Simulation summary

Task: estimate the vdW-DF2 result for tetrakis(dimethylamino)zirconium on the bare (111) face of Pd (adsorbed as the whole molecule, 0.95 per square nanometre).
Answer: shortest adsorbate–surface Zr–Pd distance 2.91 Å